Compound; System; Theory; Remark; Segregation energy from the film's middle (negative if favorable) [eV per Sc]
M-phase (P21/c) HfO2 (-111) film with 6 layers of metal ions and vacuum on both sides; bare slab, 2 Sc_Hf + 1 V_O per 44 Å² cell, Sc in the topmost cation layer; one-shot HSE06 on r²SCAN+rVV10 orbitals and geometries; the same calculation in r2SCAN+rVV10 missed its lab check; -0.662